Simulation summary

LMBJ predicts that intermetallic Be$_{8}$CoIrAl$_{2}$ in P$\bar{4}$m2 ((1,1) superlattice) (remark: doubtful) has an average electron effective mass of 0.22 m₀.
GGA-PBEsol predicts that intermetallic CrRu$_{2}$ZnGa in Pmmn ((2,2) superlattice) has a formation enthalpy of -0.07 eV atom⁻¹.
r²SCAN predicts that intermetallic Sc$_{4}$Ir$_{2}$CoNi in R$\bar{3}$m ((1,1) superlattice) has a cell volume per atom of 16.0 Å³/atom.
r²SCAN predicts that intermetallic VRu$_{3}$ in Pm$\bar{3}$m has a formation enthalpy of -0.09 eV atom⁻¹.
PET-OMat-S (machine-learned potential) predicts that AuCuGaLaSn in P4/nmm ((1,1) superlattice) has a cell volume per atom of 21.5 Å³/atom.
mTASK predicts that Nb10CuAg in Cmmm (2 + 2 superlattice) has a density of electronic states g(E) within roughly 0.4 eV on either side of the Fermi level of 0.889 states/eV per atom.
optB88-vdW predicts that ordered Sc$_{2}$Sn$_{0.5}$Ge$_{0.5}$S in P2/m ((1,1) superlattice) has a density of electronic states g(E) within roughly 0.4 eV on either side of the Fermi level of 0.621 states/eV per atom.
PBEsol+SOC predicts that cesium gadolinium sulfide (CsGdS$_{2}$) in R$\bar{3}$m has a net magnetic moment μ of 1.74 μ_B/atom.
r²SCAN gives intermetallic TaZn$_{2}$Tl in P4/mmm a density of electronic states g(E) within roughly 0.4 eV on either side of the Fermi level of 0.258 states/eV per atom.
HSE gives intermetallic TiNbAl$_{2}$ in P4/mmm ((2,2) superlattice) a calculated energy gap of 0.00 eV.
PBEsol+DMFT predicts that intermetallic Ta$_{5}$Mn in Cmmm has a calculated energy gap of 0.00 eV.
LAK gives intermetallic Cu$_{3}$Ni$_{3}$Sn$_{2}$ in P$\bar{6}$m2 ((1,1) superlattice) (remark: doubtful: it includes the strain energy of another functional's geometry) a formation enthalpy of 0.05 eV atom⁻¹.
vdW-DF2 predicts that ordered SrYO$_{2}$I$_{0.5}$Br$_{0.5}$ in P4mm ((1,1) superlattice) has a hole eff. mass (directional harmonic avg.) of 2.740 m₀.
r²SCAN gives intermetallic CoNiPt$_{2}$ in Pmmm ((4,4) superlattice) a density of electronic states g(E) within roughly 0.4 eV on either side of the Fermi level of 0.930 states/eV per atom, a DOS spin polarization near E$_{F}$ of -59.54 % and a largest on-site spin moment of 2.126 Bohr magnetons.
GFN1-xTB (tight binding) predicts that cubic AsB in F$\bar{4}$3m has a hole eff. mass (directional harmonic avg.) of 0.201 m₀.
PBEsol+DMFT gives tantalum niobium silicide (TaNb$_{2}$Si$_{2}$) in P4/mbm a largest long-lived d-shell local moment in the paramagnetic state of 0.082 Bohr magnetons, a largest instantaneous d-electron local moment of 1.704 Bohr magnetons and a mass enhancement m*/m of 1.046.